Computed values

- gaseous Zn(SH)2, name: bis(sulfanyl)zinc: ωB97M-V//ωB97X-D3(BJ) (remark: not checked against measurements) vertical ionization energy 9.85 eV, adiabatic ionization energy 9.66 eV, adiabatic electron affinity 0.65 eV, anion vertical detachment energy 1.75 eV
- 2H-tungsten(IV) sulfide, substitutional K impurity at the W site: r2SCAN+rVV10 with HSE06 band edges (remark: not converged with the cell's size; a lower state may be missing) transition level above valence band (-1/-2) 0.83 eV, transition level below conduction band (-1/-2) 0.75 eV
- non-crystalline InGaZnO₄ formed by cooling at 3 kelvin per picosecond, O atom (bonded to 2 In and 1 Zn; 1.74 Å from the defect) at interstitial H (charge +1; as a hydroxyl; nearest metals Zn at 2.4 Å, Zn at 2.5 Å, In at 2.6 Å, Ga at 2.9 Å and In at 3.0 Å): r2SCAN (remark: not checked against measurements; a learned potential made the glass; includes a lasting rearrangement of the glass; without the cell's charged background, about 0.2 eV higher per unit of positive charge; with the core hole its sign may differ) initial-state O 1s binding-energy shift (relative to its element's mean in the defect-free film) 0.24 eV, initial-state O 1s binding-energy shift (relative to the same atom without the defect) 0.68 eV
- In–N oxidation by Br₂(aq) in InN modeled as the InCl₂(H₂O)-NH₂ cluster, 3 further explicit waters, etchant at 1 mol/L: ωB97M-V/C-PCM//B3LYP-D4 (remark: this method missed its lab check; includes the metal's uptake of water; the metal may hold too few waters) Gibbs energy of the reactant complex relative to the separated reactants (25 °C) 6.3 kJ/mol, Gibbs energy of the product complex relative to the separated reactants (25 °C) -38.2 kJ/mol
- zinc-blende GaAs (space group F-43m), interstitial Fe: r2SCAN with HSE06 band edges (remark: a lower state may be missing) zero phonon line (hole capture at charge 0) 1.03 eV, relaxation energy (hole capture at charge 0) 0.17 eV, mean phonon energy (hole capture at charge 0) 23 meV, lower bound on the Huang Rhys factor (hole capture at charge 0) 7.3, classical barrier to nonradiative capture (hole capture at charge 0) 1.06 eV, emission width at 300 K (hole capture at charge 0) 0.23 eV
- amorphous phase of In-Ga-Zn-O with 3:1:2 cation stoichiometry, O atom (bonded to 2 Ga and 1 Zn; 3.09 Å from the defect) at interstitial H (charge -1; as a hydroxyl; nearest metals In at 2.7 Å, In at 2.8 Å, In at 2.8 Å, Ga at 2.9 Å and Zn at 3.3 Å): HSE06 on r2SCAN geometries (remark: such values missed their lab check; a learned potential made the glass; it may ionize in a larger cell; metals trap two of the electrons, and in HSE06 such forms are almost never as stable as charge +1) quadrupole coupling C_Q of ¹⁷O 4.98 MHz
- clean TiO₂-terminated (001) surface of tetragonal SrTiO₃, etch step *TiF + HF(g) → *TiF-F + H (on 1 O) (HF splitting its H-F bond; once the site has reacted with 1 HF), 1.21 nm² cell: HSE06-D3(BJ)//r2SCAN+rVV10 (remark: not checked against measurements; a surface atom is also pulled from its site) reaction energy (from the separated reactants to the product) -0.85 eV
- HfO₂:Ga (Pca2₁, 18.8% cation-site substitution, 4.69% of O sites vacant for charge balance), stress-free, one quasi-random Hf26Ga6O61 cell: LDA mean static permittivity (at fixed strain) 21.5, static permittivity along the long axis a (at fixed strain) 19.8, static permittivity along b (at fixed strain) 22.9, static permittivity along the polar axis c (at fixed strain) 21.8